Computed values

WSi2 (tungsten disilicide) (space group I4/mmm), chemical (antisite) disorder, long-range order parameter 0.90, where 1 is ordered and 0 random by GGA-PBEsol → crystallographic density Dx 9.80 g/cc, (V − V_perfect)/V_perfect at equal number of lattice sites (uncertainty ≥ 0.5 pp) 1.5 %
12.5% Ge-substituted polar orthorhombic ZrO2 (space group Pca21), clustered dopant configuration, stress-free, Zr28Ge4O64 cell by r²SCAN+rVV10 → volumetric mass density 5.988 g/cc, effective frequency of the polar phonons 288 cm⁻¹
AlN (wurtzite), Cr content 16.7% of cation sites, stress-free, one quasi-random Al40Cr8N48 cell by r²SCAN+rVV10 → volumetric mass density 3.553 g/cc
polar Pca2₁ phase of HfO2 doped with N on 3.12% of anion sites and compensated by vacancies on 1.56% of O sites, stress-free, Hf32O61N2 cell by r²SCAN+rVV10 → volumetric mass density 10.493 g/cc, effective frequency of the polar phonons 314 cm⁻¹
solid Al(C14H26N3)(Et)2 (C14H26N3 has SMILES CC(C)(C)NCc1ccc(CNC(C)(C)C)[n-]1), molecular crystal, space group P21/c, 4 formula units per primitive cell by rev-vdW-DF2 → mass per unit volume 1.129 g/cc, lattice constant along the unique axis 17.594 Å
wurtzite GaN co-doped with Zn (16.7% of cation sites) and Ti (16.7% of cation sites), (0001) film at 0% biaxial strain, one quasi-random Ga32Zn8Ti8N48 cell by r²SCAN+rVV10 → volumetric mass density 5.702 g/cc, effective IR-active phonon frequency for E ⊥ c 533 cm⁻¹, effective frequency of polar phonons polarized along c 494 cm⁻¹
Hf0.5Zr0.5O2:Ga,F (P21/c monoclinic) with 6.25% cation-site Ga and 3.12% anion-site F, stress-free, one quasi-random Hf15Zr15Ga2O62F2 cell by r²SCAN+rVV10 → volumetric mass density 7.817 g/cc, effective frequency of the polar phonons 346 cm⁻¹
solid Al(C5H7O3)3 (C5H7O3 has SMILES COC(=O)C=C(C)[O-]), molecular crystal, space group P-1, 2 formula units per primitive cell by rev-vdW-DF2 → mass per unit volume 1.380 g/cc, lowest Γ-point optical phonon wavenumber 27 cm⁻¹
polar orthorhombic (Pca21) Hf0.5Zr0.5O2 with Sr on 3.12% of the cation sites and compensating vacancies on 1.56% of the O sites, (001) film at +1% biaxial strain, one quasi-random Zr16Hf15SrO63 cell by r²SCAN+rVV10 → volumetric mass density 7.931 g/cc, effective frequency of the polar phonons 292 cm⁻¹
Pca2_1 Hf0.5Zr0.5O2:Sc with 6.25% Sc on the cation sublattice and 1.56% compensating plus 1.56% uncompensated V_O on the O sublattice, stress-free, one quasi-random Hf15Zr15Sc2O62 cell by r²SCAN+rVV10 → volumetric mass density 7.950 g/cc, effective frequency of the polar phonons 310 cm⁻¹
charge-compensated Y-doped tetragonal HfO2 (P42/nmc) with Y on 12.5% of cation sites and vacancies on 3.12% of O sites, clamped to the polar phase's (001) plane at 0% biaxial strain, in its own lowest orientation, one quasi-random Hf28Y4O62 cell by r²SCAN+rVV10 (remark: the tetragonal cell is distorted, and is tetragonal only on average) → volumetric mass density 9.741 g/cc, effective frequency of the polar phonons 237 cm⁻¹
CoSi2 (space group Fm-3m), randomly placed Si atoms on Co sites, 12.1 per 100 lattice sites, or 36% of the Co sites by GGA-PBEsol (remark: a cell changed shape, which a film might not allow) → crystallographic density Dx 4.18 g/cc, (V − V_perfect)/V_perfect at equal number of lattice sites (uncertainty ≥ 0.5 pp) 10.0 %
polar orthorhombic (Pca21) Hf0.5Zr0.5O2 with Be on 6.25% of the cation sites and compensating vacancies on 3.12% of the O sites, stress-free, one quasi-random Hf15Zr15Be2O62 cell by r²SCAN+rVV10 → volumetric mass density 7.827 g/cc, effective frequency of the polar phonons 298 cm⁻¹
hexagonal wurtzite Al0.67Sc0.33N with a cation-site Hf fraction of 2.08% and an anion-site C fraction of 2.08%, stress-free, one quasi-random Al31Sc16HfCN47 cell by r²SCAN+rVV10 → volumetric mass density 3.586 g/cc, effective IR-active phonon frequency for E ⊥ c 611 cm⁻¹, effective frequency of polar phonons polarized along c 475 cm⁻¹
monoclinic P21/c ZrO2 co-doped with Ga (3.12%) and Nb (3.12%) on the cation sublattice, stress-free, one quasi-random Zr30GaNbO64 cell by r²SCAN+rVV10 → volumetric mass density 5.844 g/cc, effective frequency of the polar phonons 345 cm⁻¹
Pt2Si (space group I4/mmm), randomly placed Pt vacancies, 6.1 per 100 lattice sites, or 9% of the Pt sites by GGA-PBEsol (remark: even the perfect host changes shape in PBEsol, so it may not keep this structure) → crystallographic density Dx 14.2 g/cc, (V − V_perfect)/V_perfect at equal number of lattice sites (uncertainty ≥ 0.5 pp) -2.4 %
Lu/Nb co-doped tetragonal Hf0.5Zr0.5O2 (P42/nmc) with 12.5% Lu and 12.5% Nb on the cation sites, stress-free, one quasi-random Hf12Zr12Lu4Nb4O64 cell by r²SCAN+rVV10 → volumetric mass density 8.258 g/cc, effective frequency of the polar phonons 229 cm⁻¹
charge-compensated Bi-doped tetragonal ZrO2 (P42/nmc) with Bi on 18.8% of cation sites and vacancies on 4.69% of O sites, stress-free, one quasi-random Zr26Bi6O61 cell by r²SCAN+rVV10 → volumetric mass density 6.856 g/cc
solid Sn(C14H22N2), molecular crystal, space group Cmcm, 2 formula units per primitive cell by rev-vdW-DF2 → mass per unit volume 1.566 g/cc, shortest of the three unit-cell edge lengths 6.856 Å, lattice constant along the cell axis of intermediate length 10.593 Å, longest lattice parameter 19.690 Å, lowest Γ-point optical phonon wavenumber 23 cm⁻¹
polar Pca2₁ phase of Hf0.5Zr0.5O2 with 6.25 cat.% Ti, (111) film at -3% biaxial strain, one quasi-random Hf15Zr15Ti2O64 cell by r²SCAN+rVV10 → volumetric mass density 8.370 g/cc, effective frequency of the polar phonons 322 cm⁻¹
polar orthorhombic (Pca21) ZrO2 with Gd on 3.12% of the cation sites, Sc on 3.12% of the cation sites and compensating vacancies on 1.56% of the O sites, stress-free, one quasi-random Zr30GdScO63 cell by r²SCAN+rVV10 → volumetric mass density 5.996 g/cc, effective frequency of the polar phonons 302 cm⁻¹
wurtzite ZnO co-doped with Na (4.17% of cation sites) and B (4.17% of cation sites), stress-free, one quasi-random Zn44Na2B2O48 cell by r²SCAN+rVV10 → volumetric mass density 5.595 g/cc, effective IR-active phonon frequency for E ⊥ c 401 cm⁻¹, effective frequency of polar phonons polarized along c 390 cm⁻¹
Y,Ta-codoped polar orthorhombic ZrO2 (Pca2₁) with 6.25% Y and 6.25% Ta on the cation sites, (001) film at +2% biaxial strain, one quasi-random Zr28Y2Ta2O64 cell by r²SCAN+rVV10 → volumetric mass density 6.106 g/cc, effective frequency of the polar phonons 278 cm⁻¹
NbSi2 (niobium disilicide) (space group P6_222), randomly located niobium vacancy defects (V_Nb), 12.2 per 100 lattice sites, or 37% of the Nb sites by GGA-PBEsol → crystallographic density Dx 4.62 g/cc, (V − V_perfect)/V_perfect at equal number of lattice sites (uncertainty ≥ 0.5 pp) -4.5 %
wurtzite AlN with Zn on 8.33% of the cation sites and Si on 8.33% of the cation sites, (0001) film at +3% biaxial strain, one quasi-random Al40Zn4Si4N48 cell by r²SCAN+rVV10 → volumetric mass density 3.400 g/cc, effective IR-active phonon frequency for E ⊥ c 604 cm⁻¹, effective frequency of polar phonons polarized along c 572 cm⁻¹
crystalline Mg(C7H17N)(C5H5)2 (C7H17N SMILES: CC(C)C(N)C(C)C), molecular crystal, space group C2/c, 4 formula units per primitive cell by rev-vdW-DF2 → mass per unit volume 1.114 g/cc, lattice constant along the unique axis 9.781 Å
Hf0.75Zr0.25O2:La (12.5 cat%) in the monoclinic P21/c phase with compensating V_O on 3.12% of sites, stress-free, one quasi-random Hf21Zr7La4O62 cell by r²SCAN+rVV10 → volumetric mass density 8.596 g/cc, effective frequency of the polar phonons 320 cm⁻¹
ZrO2 in the tetragonal P42/nmc phase with 18.8% silicon substitution on the cation sublattice, stress-free, one quasi-random Zr26Si6O64 cell by r²SCAN+rVV10 (remark: the tetragonal cell is distorted, and is tetragonal only on average) → volumetric mass density 5.617 g/cc, effective frequency of the polar phonons 299 cm⁻¹
solid Ru(C12H21O)(C5Me5) (C12H21O has SMILES C=C(C=C([O-])C(C)(C)C)C(C)(C)C), molecular crystal, space group P212121, 4 formula units per primitive cell by rev-vdW-DF2 → mass per unit volume 1.372 g/cc, shortest of the three unit-cell edge lengths 11.441 Å, lattice constant along the cell axis of intermediate length 13.083 Å, longest lattice parameter 13.502 Å
solid Ga2(NMe2)4(Me)2, molecular crystal, space group P21/c, 4 formula units per primitive cell, an ordered model of a disordered crystal by rev-vdW-DF2 → mass per unit volume 1.434 g/cc, lattice constant along the unique axis 15.182 Å, lowest Γ-point optical phonon wavenumber 21 cm⁻¹
polar orthorhombic (Pca21) ZrO2 with Ga on 6.25% of the cation sites and compensating vacancies on 1.56% of the O sites, (001) film at 0% biaxial strain, one quasi-random Zr30Ga2O63 cell by r²SCAN+rVV10 → volumetric mass density 5.975 g/cc, effective frequency of the polar phonons 280 cm⁻¹
tetragonal (P42/nmc) HfO2 with Ge on 25% of the cation sites, stress-free, one quasi-random Hf24Ge8O64 cell by r²SCAN+rVV10 (remark: the tetragonal cell is distorted, and is tetragonal only on average) → volumetric mass density 9.395 g/cc